Q: What does HSE06+D3(BJ) give for spinel lithium zinc chloride?
A: The calculated energy gap is 5.90 eV.

Task: estimate the r2SCAN+D3(BJ) result for a Te_Se center (site 1 of 5) in Hf₃Zr₂Se₁₀ (hafnium zirconium selenide) (P3̄m1) (substituted fraction x = 1/30).
Answer: substitutional energy 0.91 eV

In experiments on bulk Ga2O3 (β, C2/m), the smallest direct gap is 4.9 eV (ARPES).
Task: estimate the r2SCAN+rVV10 result for a (100) slab of β-gallium sesquioxide (slab thickness = 17.9 Å).
Answer: calculated minimum direct band gap 2.878 eV

Task: estimate the PBE result for the (10-10) surface of HfZr2N3 (P-3m1) (5.6 Å film).
Answer: density of states N(E) averaged over approximately E_F ± 0.2 eV 0.491 states/eV per atom